Computed values

* Cd1 O2 Sn1 (P4mm, No. 99): r2SCAN+rVV10 formation energy per atom -1.05 eV/atom
* HfZr3S8 (P1), -2.4% uniaxial strain along [100]: DFT-PBE electron effective mass 0.63 m_e
* quadruple perovskite CCTO, +1.5% biaxial strain in the (111) plane, other dimensions held: DFT-PBEsol mean NN distance 2.001 angstrom, minimum first-shell coordination distance d<sub>min</sub> of Ca 2.601 angstrom, longest Ca–neighbour distance in the first coordination sphere 2.622 angstrom
* lithium iron arsenide (LiFeAs) (P4/nmm, No. 129), spins alternating (110) planes: DFT-PBE density 5.167 g/cm3, mean NN distance 2.482 angstrom